DFT results

compound, case, theory, remark, result
breaking of the In–O bond in the In2O3 model compound In(OH)2(H2O)-OIn(OH)2(H2O) by the HO2⁻ ion (its O–O bond remaining unbroken) under aqueous conditions, "3 further explicit waters, etchant at 1 mol/L, a path on which the metal first binds the new group", ωB97M-V/SMD//B3LYP-D4, "this method missed its lab check; the metal has fewer neighbors than in many solids, so may react far more easily than its film; the metal may hold too few waters; ωB97M-V's barriers on metals are below measured ones; forms with a further bridge, which can be much lower, were left out", "effective activation Gibbs energy at 25 °C (maximum rise above the lowest preceding minimum, reactants included) 40.1 kJ mol⁻¹; log₁₀(k_TST/s⁻¹) per bond (25 °C, [etchant] = 1 M) 5.8"
Si-N cleavage reaction in silicon nitride wet etching by aqueous H2F3⁻ (model cluster SiF3-NHSiH3), "3 further explicit waters, etchant at 1 mol/L, an alternative to the lowest path found, associative path", PBE0-D3(BJ)/SMD//B3LYP-D4, this method missed its lab check; ωB97M-V's Si-N barriers are far below those from measured etch rates, "effective activation Gibbs energy at 25 °C (maximum rise above the lowest preceding minimum, reactants included) 36.0 kJ mol⁻¹"
aqueous reaction Si(OH)2NH(SiH2NH) (ring cluster model of silicon nitride) + H3PO4 with Si–N cleavage at Si(OH)2-NH, "3 further explicit waters, etchant at 1 mol/L, associative path", ωB97M-V/C-PCM//B3LYP-D4, "this method missed its lab check; rough, as its top isn't a saddle; ωB97M-V's Si-N barriers are far below those from measured etch rates", "effective activation Gibbs energy at 25 °C (maximum rise above the lowest preceding minimum, reactants included) 9.5 kJ mol⁻¹; log₁₀(k_TST/s⁻¹) per bond (25 °C, [etchant] = 1 M) 11.1"
the aqueous cleavage of the Si-O bond of Si(OSiH3)2(OCH3)-OSiH3 (a cluster model of SiO2) by OH⁻, "3 further explicit waters, etchant at 1 mol/L, associative path", ωB97M-V/SMD//B3LYP-D4, this method missed its lab check, "effective activation Gibbs energy at 25 °C (maximum rise above the lowest preceding minimum, reactants included) 52.6 kJ mol⁻¹; log₁₀(k_TST/s⁻¹) per bond (25 °C, [etchant] = 1 M) 3.6; log10 k_Eyring (second order, per bond, k in L mol⁻¹ s⁻¹, dilute limit, 25 °C) 3.6"
the aqueous cleavage of the Si-C bond of Si(OH)3-CH3 (a cluster model of a low-k organosilicate) by HF, "3 further explicit waters, etchant at 1 mol/L, associative path", ωB97M-V/C-PCM//B3LYP-D4, this method missed its lab check, "effective activation Gibbs energy at 25 °C (maximum rise above the lowest preceding minimum, reactants included) 165.1 kJ mol⁻¹; log₁₀(k_TST/s⁻¹) per bond (25 °C, [etchant] = 1 M) -16.1"
"breaking of the Si-Ge bond in a cluster model of SiGe, SiH(SiH3)2-GeH3, on reaction with F⁻ in the aqueous phase", "3 further explicit waters, etchant at 1 mol/L, associative path", PBE0-D3(BJ)/SMD//B3LYP-D4, this method missed its lab check; ωB97M-V's barriers for Ge and SiGe are far above those from measured etch rates, "effective activation Gibbs energy at 25 °C (maximum rise above the lowest preceding minimum, reactants included) 107.3 kJ mol⁻¹; log₁₀(k_TST/s⁻¹) per bond (25 °C, [etchant] = 1 M) -6.0"
aqueous cleavage of the Si-O bond of SiF3-OSi(CH3)3 (a cluster model of a silylated oxide or low-k film) by F⁻, "3 further explicit waters, etchant at 1 mol/L, associative path", r²SCAN-D4/SMD//B3LYP-D4, this method missed its lab check, "effective activation Gibbs energy at 25 °C (maximum rise above the lowest preceding minimum, reactants included) 32.9 kJ mol⁻¹; log₁₀(k_TST/s⁻¹) per bond (25 °C, [etchant] = 1 M) 7.0"
aqueous oxidation of the Si-H bond of Si-H on the dimer of a nine-atom cage cut from Si(100) and capped with H (a cluster model of silicon) by H2O2, "3 further explicit waters, etchant at 1 mol/L, multistep oxidation", r²SCAN-D4/SMD//B3LYP-D4, this method missed its lab check, "effective activation Gibbs energy at 25 °C (maximum rise above the lowest preceding minimum, reactants included) 95.5 kJ mol⁻¹; log₁₀(k_TST/s⁻¹) per bond (25 °C, [etchant] = 1 M) -3.9"
acid hydrolysis of the Si–C bond in Si(OH)3-CH2CH2SiH3 (a cluster model of SiC or SiCO) by H3O⁺ in aqueous solution, "3 further explicit waters, etchant at 1 mol/L, dissociative path", PBE0-D3(BJ)/SMD//B3LYP-D4, "this method missed its lab check; probably too high, as the hydronium must stay beside the bond", "effective activation Gibbs energy at 25 °C (maximum rise above the lowest preceding minimum, reactants included) 181.5 kJ mol⁻¹; log₁₀(k_TST/s⁻¹) per bond (25 °C, [etchant] = 1 M) -19.0"
reaction of HF2⁻ with the SiGe oxide model cluster Ge(OH)3-OSiH3 in water that breaks the Ge–O bond, "3 further explicit waters, etchant at 1 mol/L, associative path", DLPNO-CCSD(T)/CBS//B3LYP-D4 plus ωB97M-V/SMD solvation, this method missed its lab check, "effective activation Gibbs energy at 25 °C (maximum rise above the lowest preceding minimum, reactants included) 41.8 kJ mol⁻¹; log₁₀(k_TST/s⁻¹) per bond (25 °C, [etchant] = 1 M) 5.5"
aqueous-phase silicon–oxygen bond scission by OH⁻ in silicon oxynitride modeled as the SiF3-OSi(NH2)3 cluster, "3 further explicit waters, etchant at 1 mol/L, an alternative to the lowest path found, associative path", r²SCAN-D4/SMD//B3LYP-D4, this method missed its lab check, "effective activation Gibbs energy at 25 °C (maximum rise above the lowest preceding minimum, reactants included) 53.5 kJ mol⁻¹"
H3PO4-aided aqueous reaction of water with the SiGe model cluster Ge(SiH3)(OH)2-SiH3 that breaks the Ge–Si bond, "3 further explicit waters, etchant at 1 mol/L, an alternative to the lowest path found, direct path with no adduct", r²SCAN-D4/SMD//B3LYP-D4, this method missed its lab check; ωB97M-V's barriers for Ge and SiGe are far above those from measured etch rates, "effective activation Gibbs energy at 25 °C (maximum rise above the lowest preceding minimum, reactants included) 163.7 kJ mol⁻¹"
the aqueous cleavage of the Ga-As bond of Ga(OH)2(H2O)-AsH2 (a cluster model of GaAs) by OH⁻, "2 further explicit waters, etchant at 1 mol/L, an alternative to the lowest path found, hydrolysis", PBE0-D3(BJ)/SMD//B3LYP-D4, "this method missed its lab check; the metal has fewer neighbors than in many solids, so may react far more easily than its film; the metal may hold too few waters; ωB97M-V's barriers on metals are below measured ones", "effective activation Gibbs energy at 25 °C (maximum rise above the lowest preceding minimum, reactants included) 114.7 kJ mol⁻¹"
the aqueous cleavage of the Si-N bond of SiH3-NHSiH3 (a cluster model of hydrogen-rich nitride or polysilazane) by OH⁻, "3 further explicit waters, etchant at 1 mol/L, associative path", DLPNO-CCSD(T)/CBS//B3LYP-D4 plus ωB97M-V/SMD solvation, this method missed its lab check; ωB97M-V's Si-N barriers are far below those from measured etch rates, "effective activation Gibbs energy at 25 °C (maximum rise above the lowest preceding minimum, reactants included) 48.4 kJ mol⁻¹; log₁₀(k_TST/s⁻¹) per bond (25 °C, [etchant] = 1 M) 4.3"
H2PO4⁻-assisted hydrolysis of the Si–N bond in Si(NH2)3-NH2 (a silicon nitride cluster model) in aqueous solution, "3 further explicit waters, etchant at 1 mol/L, associative path", PBE0-D3(BJ)/SMD//B3LYP-D4, this method missed its lab check; ωB97M-V's Si-N barriers are far below those from measured etch rates, "Δ‡G at 25 °C (greatest increase from the reactants or any preceding local minimum, counting those off the path) 78.7 kJ mol⁻¹; log₁₀(k_TST/s⁻¹) per bond (25 °C, [etchant] = 1 M) -1.0"
aqueous cleavage of the B-O bond of B(OH)2-OSi(OH)3 (a cluster model of borosilicate glass) by HO2⁻ (keeping its O-O bond), "3 further explicit waters, etchant at 1 mol/L, associative path", ωB97M-V/C-PCM//B3LYP-D4, this method missed its lab check, "effective activation Gibbs energy at 25 °C (maximum rise above the lowest preceding minimum, reactants included) 48.3 kJ mol⁻¹; log₁₀(k_TST/s⁻¹) per bond (25 °C, [etchant] = 1 M) 4.3"
water attack facilitated by H3PO4(aq) on the SiN_x model cluster Si(NH2)3-NHSi(NH2)3 with rupture of the Si–N bond, "3 further explicit waters, etchant at 1 mol/L, an alternative to the lowest path found, associative path", ωB97M-V/SMD//B3LYP-D4, this method missed its lab check; ωB97M-V's Si-N barriers are far below those from measured etch rates, "effective activation Gibbs energy at 25 °C (maximum rise above the lowest preceding minimum, reactants included) 41.3 kJ mol⁻¹"
aqueous reaction of HF2⁻ and NH4⁺ with Si(NH2)2F-NHSiH3 (a model cluster for Si3N4) that breaks the Si–N bond, "3 further explicit waters, etchant at 1 mol/L, its parts already together, an alternative to the lowest path found, associative path", LC-ωPBE-D3(BJ)/SMD//B3LYP-D4, this method missed its lab check; ωB97M-V's Si-N barriers are far below those from measured etch rates, "effective activation Gibbs energy at 25 °C (maximum rise above the lowest preceding minimum, reactants included) 42.4 kJ mol⁻¹"
water attack on cluster-modeled SiGe (GeH3-SiH3) with Ge-Si bond rupture in aqueous solution, "3 further explicit waters, in pure water, an alternative to the lowest path found, direct path with no adduct", ωB97M-V/C-PCM//B3LYP-D4, this method missed its lab check; ωB97M-V's barriers for Ge and SiGe are far above those from measured etch rates, "effective activation Gibbs energy at 25 °C (maximum rise above the lowest preceding minimum, reactants included) 212.7 kJ mol⁻¹"
aqueous-phase reaction of the HF2⁻ anion with the cyclic silicon nitride cluster SiF2NH(SiH2NH)2 that breaks the Si–N bond of SiF2-NH, "3 further explicit waters, etchant at 1 mol/L, associative path", PBE0-D3(BJ)/SMD//B3LYP-D4, this method missed its lab check; ωB97M-V's Si-N barriers are far below those from measured etch rates, "effective activation Gibbs energy at 25 °C (maximum rise above the lowest preceding minimum, reactants included) 69.2 kJ mol⁻¹; log₁₀(k_TST/s⁻¹) per bond (25 °C, [etchant] = 1 M) 0.7"
aqueous cleavage of the Sb-O bond of Sb(OH)2-OSb(OH)2 (a cluster model of the native oxide of a III-V compound of Sb) by OH⁻, "3 further explicit waters, etchant at 1 mol/L, associative path", r²SCAN-D4/SMD//B3LYP-D4, this method missed its lab check, "effective activation Gibbs energy at 25 °C (maximum rise above the lowest preceding minimum, reactants included) 20.2 kJ mol⁻¹; log₁₀(k_TST/s⁻¹) per bond (25 °C, [etchant] = 1 M) 9.3"
splitting of Si(OH)F2-OSi(OH)3 (model cluster for SiO2) at its Si–O bond by the HF2⁻ anion together with the NH4⁺ cation in aqueous medium, "3 further explicit waters, etchant at 1 mol/L, its parts already together, a second alternative to the lowest path found, associative path", PBE0-D3(BJ)/SMD//B3LYP-D4, this method missed its lab check, "effective activation Gibbs energy at 25 °C (maximum rise above the lowest preceding minimum, reactants included) 34.1 kJ mol⁻¹"
aqueous cleavage of the Si-Cl bond of Si(SiH3)3-Cl (a cluster model of silicon after a halogen's etch) by water (helped by F⁻), "3 further explicit waters, etchant at 1 mol/L, direct path with no adduct", ωB97M-V/C-PCM//B3LYP-D4, "this method missed its lab check; rough, as its top isn't a saddle", "Δ‡G at 25 °C (greatest increase from the reactants or any preceding local minimum, counting those off the path) 71.5 kJ mol⁻¹; log₁₀(k_TST/s⁻¹) per bond (25 °C, [etchant] = 1 M) 0.3"
"aqueous Si–O scission in a Si(OH)3-OSi(OH)3 cluster used to model SiO2 (H2O as the attacking species, ethylenediamine as the promoter)", "3 further explicit waters, etchant at 1 mol/L, associative path", ωB97M-V/SMD//B3LYP-D4, this method missed its lab check, "effective activation Gibbs energy at 25 °C (maximum rise above the lowest preceding minimum, reactants included) 40.2 kJ mol⁻¹; log₁₀(k_TST/s⁻¹) per bond (25 °C, [etchant] = 1 M) 5.7; log10 k_Eyring (second order, per bond, k in L mol⁻¹ s⁻¹, dilute limit, 25 °C) 5.7"
water attack on cluster-modeled SiGe (GeF3-SiH3) with Ge-Si bond rupture in aqueous solution, "3 further explicit waters, in pure water, associative path", ωB97M-V/SMD//B3LYP-D4, this method missed its lab check; ωB97M-V's barriers for Ge and SiGe are far above those from measured etch rates, "effective activation Gibbs energy at 25 °C (maximum rise above the lowest preceding minimum, reactants included) 190.4 kJ mol⁻¹; log10 k (Eyring, per bond, k in s⁻¹, 25 °C, pure water) -20.6"
aqueous Si-Ge scission with NH2O⁻ as the etching species (SiH2(GeH3)-GeH3 cluster for SiGe), "3 further explicit waters, etchant at 1 mol/L, associative path", r²SCAN-D4/SMD//B3LYP-D4, this method missed its lab check; ωB97M-V's barriers for Ge and SiGe are far above those from measured etch rates, "effective activation Gibbs energy at 25 °C (maximum rise above the lowest preceding minimum, reactants included) 57.2 kJ mol⁻¹; log₁₀(k_TST/s⁻¹) per bond (25 °C, [etchant] = 1 M) 2.8"
"Si–Si bond-breaking reaction of NH4⁺/F⁻ with Si(SiH3)F2-SiH3, a cluster model for silicon, in water", "3 further explicit waters, etchant at 1 mol/L, its parts already together, associative path", ωB97M-V/C-PCM//B3LYP-D4, this method missed its lab check, "effective activation Gibbs energy at 25 °C (maximum rise above the lowest preceding minimum, reactants included) 60.1 kJ mol⁻¹; log10 k (Eyring, per bond, k in s⁻¹, 25 °C, 1 M preassociated etchant) 2.3"
the aqueous cleavage of the Si-H bond of SiH(SiH3)2-H (a cluster model of silicon) by OH⁻, "2 further explicit waters, etchant at 1 mol/L, associative path", LC-ωPBE-D3(BJ)/SMD//B3LYP-D4, "this method missed its lab check; rough, as its top isn't a saddle", "effective activation Gibbs energy at 25 °C (maximum rise above the lowest preceding minimum, reactants included) 69.5 kJ mol⁻¹; log₁₀(k_TST/s⁻¹) per bond (25 °C, [etchant] = 1 M) 0.6"
Si–O bond breaking in Si(OH)3-OAl(OH)2(H2O) (a cluster representing aluminum silicate) via H3O⁺-assisted hydrolysis in water, "3 further explicit waters, etchant at 1 mol/L, associative path", PBE0-D3(BJ)/SMD//B3LYP-D4, "this method missed its lab check; the metal has fewer neighbors than in many solids, so may react far more easily than its film; the metal may hold too few waters; forms with a further bridge, which can be much lower, were left out", "effective activation Gibbs energy at 25 °C (maximum rise above the lowest preceding minimum, reactants included) 81.3 kJ mol⁻¹; log₁₀(k_TST/s⁻¹) per bond (25 °C, [etchant] = 1 M) -1.4"
indium silicate wet-etch step in which aqueous OH⁻ cleaves the In–O bond of the model cluster [In(OH)3-OSi(OH)3]⁻, "3 further explicit waters, etchant at 1 mol/L, hydrolysis", r²SCAN-D4/SMD//B3LYP-D4, "this method missed its lab check; continuum solvation is poor at so high a charge; the metal has fewer neighbors than in many solids, so may react far more easily than its film; the metal may hold too few waters; ωB97M-V's barriers on metals are below measured ones; forms with a further bridge, which can be much lower, were left out", "effective activation Gibbs energy at 25 °C (maximum rise above the lowest preceding minimum, reactants included) 37.5 kJ mol⁻¹; log₁₀(k_TST/s⁻¹) per bond (25 °C, [etchant] = 1 M) 6.2"
aqueous Ge-Si scission with HCl as the etching species (Ge(SiH3)(OH)2-SiH3 cluster for SiGe), "3 further explicit waters, etchant at 1 mol/L, its parts already together, direct path with no adduct", ωB97M-V/SMD//B3LYP-D4, this method missed its lab check; ωB97M-V's barriers for Ge and SiGe are far above those from measured etch rates, "Δ‡G at 25 °C (greatest increase from the reactants or any preceding local minimum, counting those off the path) 151.8 kJ mol⁻¹; log10 k (Eyring, per bond, k in s⁻¹, 25 °C, 1 M preassociated etchant) -13.8"
Si-N bond-breaking reaction in wet etching of silicon nitride by aqueous HF plus H3O⁺ (cluster model Si(NH2)2(OH)-NH2), "3 further explicit waters, etchant at 1 mol/L, its parts already together, an alternative to the lowest path found, associative path", r²SCAN-D4/SMD//B3LYP-D4, this method missed its lab check; ωB97M-V's Si-N barriers are far below those from measured etch rates, "effective activation Gibbs energy at 25 °C (maximum rise above the lowest preceding minimum, reactants included) 60.8 kJ mol⁻¹"